Simulation summary

[RPBE//rev-vdW-DF2] adlayer of atomic Cl on Ru/Si-terminated CsCl-type RuSi(110), 0.97 nm² cell (remark: not checked against measurements): mean formation energy per adsorbate (8.2 per nm², against Cl2(g)) = -1.10 eV, mean formation energy per adsorbate (9.3 per nm², against Cl2(g)) = -1.00 eV, mean formation energy per adsorbate (10.3 per nm², against Cl2(g)) = -0.82 eV, mean formation energy per adsorbate (12.3 per nm², against Cl2(g)) = -0.52 eV
[r2SCAN ΔSCF on r2SCAN+rVV10 geometries] NH2/NH-terminated a-Si3N4 (4.3 NH2 nm⁻², 4.3 NH nm⁻²), surface N atom (bonded to 3 Si; 3.0 Å below the surface's top heavy atom; one of 11 alike) (remark: its lab check passed, but had no case like this; one small patch, and a learned potential made the glass; the surface is metastable, as it has a lower form): core-level N 1s binding energy (from the vacuum level, calibrated to one measured line) = 401.13 eV, core-level N 1s binding-energy shift (relative to the substrate's own line) = 0.11 eV, initial-state part of the N 1s shift (relative to the substrate's own line) = 0.19 eV, final-state (screening) part of the N 1s shift (relative to the substrate's own line) = -0.08 eV